MgCdZnSe3 in Imm2, orthorhombic by r2SCAN+D4 → mean electronic relative permittivity 5.593, long-wavelength refractive index (mean over directions) 2.365
Mg2CdHg4S7 in R3m, +0.5% biaxial strain in the (0001) plane by AM05 → energy relative to the unstrained cell 0.366 meV/atom, mean in-plane stress, positive in tension 0.461 GPa
Hf2ZrSeTe5 in P3m1, trigonal, at 8 GPa by SCAN+rVV10 → volume 25 Å³/atom
MgPb3S2Se2 in Pmm2, orthorhombic by r2SCAN meta-GGA → hole mass (harmonic mean over directions) 0.129 m_e
Ba4MgTe5 in R-3m by PET-OMAD-S (machine-learned potential) → lowest optical phonon at the zone centre (negative if imaginary) 33.05 cm⁻¹
Al2PAs in R-3m, rhombohedral, constrained to the Ga2PAs lattice by r2SCAN meta-GGA → calculated smallest direct gap 0.856 eV
SrCaO2 in I4_1/amd, tetragonal, +3% uniaxial deformation along [110], cell otherwise fixed by r2SCAN+D3(BJ)-ATM (remark: without LO-TO splitting) → top optical phonon 360 cm-1
K2RuZnC6N6 in Fm-3m, cubic by revPBE0 → calculated band gap 5.9 eV